Calculated properties

## HfGe3S2Se6 (Pm)
LDA results
electronic density of states near the Fermi level (within about 0.4 eV): 0.311 states/eV per atom

## Al$_{2}$Rh$_{3}$Fe (#123)
HSE06 results
electronic density of states near the Fermi level (within about 0.4 eV): 0.242 states/eV per atom
spin polarization near the Fermi level: -36.98 %
largest local spin magnetic moment μ$_{spin}$: 3.685 μ_B

## Mo$_{4}$SnS$_{3}$Se$_{7}$ (#156)
r2SCAN+rVV10 results
electronic density of states near the Fermi level (within about 0.4 eV): 0.506 states/eV per atom

## Ni$_{4}$Pd (#87)
LDA results
electronic density of states near the Fermi level (within about 0.4 eV): 1.599 states/eV per atom
spin polarization near the Fermi level: -59.17 %
largest local spin magnetic moment μ$_{spin}$: 0.650 μ_B

## Al$_{2}$ZrZn$_{3}$Ir$_{6}$ (#71), (100)-plane biaxial strain: +1.5%, cell clamped out of plane
PBEsol results
electronic density of states near the Fermi level (within about 0.4 eV): 0.254 states/eV per atom
E(ε) − E(0): 10.40 meV atom⁻¹
average in-plane stress (tensile positive): 7.570 GPa

## Cd$_{2}$ZnNi$_{2}$Pd (#107)
r2SCAN+rVV10 results
electronic density of states near the Fermi level (within about 0.4 eV): 0.385 states/eV per atom
mixing energy relative to PdNi$_{2}$Zn$_{3}$ and PdNi$_{2}$Cd$_{3}$ in the P4/mmm structure: 31.82 meV atom⁻¹

## ordered GeS$_{1.5}$Te$_{0.5}$ (#31), in the Sn$_{2}$S$_{3}$Te lattice
r2SCAN+rVV10 results
electronic density of states near the Fermi level (within about 0.4 eV): 0.281 states/eV per atom

## Sn$_{4}$Fe (#139)
HSE06 results
electronic density of states near the Fermi level (within about 0.4 eV): 0.277 states/eV per atom
highest Γ-point phonon frequency of the simulation cell: 238.6 cm⁻¹

## Fe$_{3}$Ti$_{2}$Sc (#123)
r²SCAN results
electronic density of states near the Fermi level (within about 0.4 eV): 0.715 states/eV per atom

## hexagonal hafnium diboride
HSE06 results
electronic density of states near the Fermi level (within about 0.4 eV): 0.087 states/eV per atom

## PdHf$_{2}$Si$_{2}$ (#71)
LDA results
electronic density of states near the Fermi level (within about 0.4 eV): 0.549 states/eV per atom

## Ca2ZnNi2 (C2/m)
PBEsol+SOC results
electronic density of states near the Fermi level (within about 0.4 eV): 0.565 states/eV per atom

## W3Pt6CoCu2 (Cmmm)
HISS results
electronic density of states near the Fermi level (within about 0.4 eV): 0.325 states/eV per atom
spin polarization near the Fermi level: -5.36 %
largest local spin magnetic moment μ$_{spin}$: 2.106 μ_B
mixing energy relative to WPt$_{2}$Cu and WPt$_{2}$Co in the P4/mmm structure: 16.72 meV atom⁻¹

## AlMgYLa (#44)
r2SCAN+SOC results
electronic density of states near the Fermi level (within about 0.4 eV): 0.623 states/eV per atom

## Ag$_{3}$Zr$_{6}$TiHf$_{2}$ (#65), -1.5% (001) biaxial strain
HSE06 results
electronic density of states near the Fermi level (within about 0.4 eV): 0.682 states/eV per atom
E(ε) − E(0): 4.154 meV atom⁻¹
average in-plane stress (tensile positive): -2.029 GPa

## AgLiZr$_{4}$ (#123)
LDA results
electronic density of states near the Fermi level (within about 0.4 eV): 0.896 states/eV per atom